Task: estimate the HISS result for an N dangling bond (backed by two Si) with S in place of the N near the interface of SiO2 on Si3N4 (4.4 Å from interface 1 on the amorphous Si3N4 side) (remark: one site in one model; shallow levels aren't counted).
Answer: stable charge with the Fermi level at the VBM of amorphous Si3N4 2 e and stable charge with the Fermi level at the CBM of amorphous Si3N4 0.00 e